Computed values

Formula, Symmetry, System, Functional, Remark, Result
Fe5CoRh2, I4/mmm, -, HSE06 hybrid DFT, doubtful: it includes the strain energy of another functional's geometry, "energy of mixing ΔE_mix (reference states: Fe₅Rh₃ and Fe₅Co₃, both in space group Im3̄m) 4.319 meV/atom"
Ge7Si, Pm, "neutral Ge interstitial, 64-atom cell", DFT-LDA, doubtful, total spin magnetic moment of the cell 0.002 Bohr magnetons; max. atomic spin moment ms 0.000 Bohr magnetons
Al₈EuFe₄, "I4/mmm, no. 139", "neutral aluminum monovacancy (V_Al) (10-fold site), supercell of 26 atoms", r2SCAN meta-GGA, -, DOS near EF (about ±0.4 eV) 0.841 states/eV per atom; degree of spin polarisation around EF 21.99 %; total spin magnetic moment of the cell 30.67 Bohr magnetons; max. atomic spin moment ms 6.667 Bohr magnetons
HfNb5C4, P-1, "neutral C vacancy (next to 1 Hf and 5 Nb), 30-atom cell", DFT (PBEsol), doubtful: it relaxed to a cell whose proportions differ from the given one's by over 8%, DOS near EF (about ±0.4 eV) 0.541 states/eV per atom
Cs3Ag2Cl3Br2, I4/mmm, "(100) surface, 5.1 Å film", HISS, -, valence band maximum below the vacuum level 6.67 eV
BaCa3Pd, I4mm, "neutral Pd vacancy, 25-atom cell, from the pure elements", WC, -, defect formation enthalpy ΔHf 1.55 eV
Ir₃Ru₃V₂, "P6̄m2, no. 187", "neutral ruthenium monovacancy (v_Ru), supercell of 24 atoms", r2SCAN meta-GGA, -, DOS near EF (about ±0.4 eV) 0.893 states/eV per atom
Au2Cu, I4/mmm, "Ag substituting for Au, 1 in 18", HSEsol, -, DOS near EF (about ±0.4 eV) 0.230 states/eV per atom